HoN2PaSe (I4mm) | r²SCAN | 5d orbital population per Ho atom (occupied states): 1.6 | DOS-weighted average of E − E_VBM over occupied Ho 5d states: -2.63 eV | 6d orbital population per Pa atom (occupied states): 2.2 | DOS-weighted average of E − E_VBM over occupied Pa 6d states: -3.49 eV | 5f orbital population per Pa atom (occupied states): 1.6 | DOS-weighted average of E − E_VBM over occupied Pa 5f states: -1.64 eV
Co3Pd4 (C2/m) | r²SCAN (remark: metallic, and in good metals electrons carry most of the heat) | bulk modulus divided by modulus of rigidity: 2.76 | speed of sound (longitudinal): 4.95 km/s | transverse acoustic velocity: 2.45 km/s | mean sound velocity vm: 2.75 km/s | ΘD: 343 K | theoretical minimum κL: 0.97 W/(m·K)
Cl4I2K2Zr (I4/mmm) | r2SCAN+rVV10 | Zr NQCC (absolute value): 42.0 MHz | highest Zr NQR frequency: 12.6 MHz | electric field gradient Vzz at I: 16.9 ×10²¹ V/m² | asymmetry parameter of the electric field gradient at I: 0.00 | I NQCC (absolute value): 281 MHz | highest I NQR frequency: 84.4 MHz
I6TiU (C2/m) | r2SCAN+U+rVV10 | magnetization: 0.14 T
CuC2N3 (Cmcm) | r²SCAN | non-SOC r2SCAN band gap: 2.32 eV
BrF2KSn (P21/m) | r2SCAN+rVV10 | hull distance: 19 meV atom⁻¹ | crystal binding energy relative to isolated atoms: 3.79 eV/atom | ρ_calc: 3.89 g/cc | E_form (SOC): -2.255 eV/atom
GaGe3Pt4Y2 (P-4m2) | r²SCAN | theoretical bandgap energy: 0.0 eV
Ba2HfO2S2 (I4/mmm) | r²SCAN | bulk modulus divided by modulus of rigidity: 1.64 | speed of sound (longitudinal): 4.84 km/s | transverse acoustic velocity: 2.81 km/s | mean sound velocity vm: 3.11 km/s | ΘD: 336 K | theoretical minimum κL: 0.76 W/(m·K)
Ba5RhSb2 (Pbam) | r2SCAN+rVV10 | Ba 5d partial density of states at the Fermi level per eV per Ba atom: 0.22 | Rh 4d partial density of states at the Fermi level per eV per Rh atom: 0.091 | Sb 5s partial density of states at the Fermi level per eV per Sb atom: 0.001 | Sb 5p partial density of states at the Fermi level per eV per Sb atom: 0.024
V3IrPt2 (P4/mmm) | r²SCAN | maximum ρλ over the transport axes: 14.3 ×10⁻¹⁶ Ω m²
Rb3NaIrO6 (R-3c) | r²SCAN | atomization energy per atom with SOC: 3.72 eV/atom
Fe2Ge3 (P-4c2) | HSE06 (remark: HSE06's gap comes out well under the semilocal one, so its electrons may have settled in another state) | theoretical bandgap energy: 0.1 eV
AlCu2Zn (P4/mmm) | r²SCAN | real dielectric function ε1(633 nm): 3.7 | optical dielectric constant (imaginary part, 633 nm): 27
Na3O4RbSn (I41/a) | r²SCAN | average Bader volume of Rb: 26.5 Å^3 | average Bader volume of Na: 9.2 Å^3 | average Bader volume of Sn: 14.4 Å^3 | average Bader volume of O: 21.0 Å^3
Rb2PtBr3Cl (Amm2) | r2SCAN+rVV10 | hull distance: 48 meV atom⁻¹ | crystal binding energy relative to isolated atoms: 3.30 eV/atom | ρ_calc: 4.41 g/cc | E_form (SOC): -1.356 eV/atom
Ta3W3B4 (Amm2) | r²SCAN (remark: metallic, and in good metals electrons carry most of the heat) | bulk modulus divided by modulus of rigidity: 1.45 | speed of sound (longitudinal): 6.21 km/s | transverse acoustic velocity: 3.72 km/s | mean sound velocity vm: 4.12 km/s | ΘD: 536 K | theoretical minimum κL: 1.5 W/(m·K)
I4Na2Pb (Cmmm) | r2SCAN+rVV10 | density of states effective mass for electrons: 0.97 m_e | effective density of states at the conduction band edge at room temperature: 2.4e+19 cm^-3 | gap to the next-higher conduction band: 0.62 eV | mh*: 1.3 m_e | hole DOS effective mass: 2.5 m_e | VB effective density of states at room temperature: 1e+20 cm^-3
TiTa2Mn3 (P4/mmm) | r²SCAN | 3d orbital population per Ti atom (occupied states): 2.9 | occupied Ti 3d band center relative to the Fermi level: -1.67 eV | 5d orbital population per Ta atom (occupied states): 4.1 | occupied Ta 5d band center relative to the Fermi level: -2.63 eV | 3d orbital population per Mn atom (occupied states): 6.0 | occupied Mn 3d band center relative to the Fermi level: -1.59 eV
Rh2SbZr (P63/mmc) | r²SCAN | Rh 4d partial density of states at the Fermi level per eV per Rh atom: 0.35 | Zr 4d partial density of states at the Fermi level per eV per Zr atom: 0.78 | Sb 5s partial density of states at the Fermi level per eV per Sb atom: 0.012 | Sb 5p partial density of states at the Fermi level per eV per Sb atom: 0.40
La5Sb6Sr (C2/m) | r2SCAN+rVV10 | heat of formation: -1.4 eV/atom
Ca2Ga6Zn (C2/m) | r²SCAN | 3d orbital population per Zn atom (occupied states): 9.9 | occupied Zn 3d band center relative to the Fermi level: -7.74 eV | 4s orbital population per Ga atom (occupied states): 1.3 | occupied Ga 4s band center relative to the Fermi level: -6.08 eV | 4p orbital population per Ga atom (occupied states): 2.4 | occupied Ga 4p band center relative to the Fermi level: -3.45 eV
CoCu3Ge4La2 (P-4m2) | r²SCAN | average Bader volume of La: 21.3 Å^3 | average Bader volume of Co: 14.8 Å^3 | average Bader volume of Cu: 14.8 Å^3 | average Bader volume of Ge: 19.5 Å^3
BiSc4Se3 (Pmmm) | r²SCAN | NN Sc–Se separation: 2.68 angstrom | NN Bi–Sc separation: 2.81 angstrom
BeRh4Si2 (P4/mmm) | r²SCAN | electric field gradient Vzz at Rh: 0.67 ×10²¹ V/m² | asymmetry parameter of the electric field gradient at Rh: 0.41 | electric field gradient Vzz at Be: 0.03 ×10²¹ V/m²
AuBaSnZn2 (I4mm) | r²SCAN | electronic density of states at the Fermi level N(EF): 0.36 per eV per atom
Bi2HoIO4 (P4/mmm) | r2SCAN shifted to the HSE06 gap | static index of refraction (electronic only): 2.41 | electronic dielectric constant: 5.82 | refractive index at 589 nm: 2.55 | birefringence Δn at long wavelengths: 0.081 | birefringence value (Δn) at λ = 589 nm: 0.103 | photon energy at which the direct absorption coefficient reaches 1 μm⁻¹: 2.73 eV
Ag2CaIn (P63/mmc) | r²SCAN | bare Drude plasma energy: 5.64 eV | lowest principal unscreened plasma frequency: 4.83 eV | lowest plasmon excitation energy: 10.50 eV | negative of the ratio of the real to the imaginary part of the permittivity at 633 nm: 1.5 | opaque-surface solar absorptance α_sol: 28 % | luminous transmittance T_lum for a 10 nm thin film: 51 %
AlLa2P3 (C2/c) | r²SCAN | VB1–VB2 splitting: 0.07 eV
Sc6Rh2Ga (Immm) | r²SCAN | atomic volume: 20 Å³/atom
AgGa2Zn5 (I4/mmm) | r²SCAN | 4p orbital population per Ga atom (occupied states): 2.9 | occupied Ga 4p band center relative to the Fermi level: -4.33 eV
CsNp3O9 (P-1) | r2SCAN+U | 2p orbital population per O atom (occupied states): 4.5 | DOS-weighted average of E − E_VBM over occupied O 2p states: -2.93 eV
Au2Cu3Pd3 (Pmmm) | r²SCAN | Pd 4d partial density of states at the Fermi level per eV per Pd atom: 0.39 | Cu 3d partial density of states at the Fermi level per eV per Cu atom: 0.14 | Au 5d partial density of states at the Fermi level per eV per Au atom: 0.098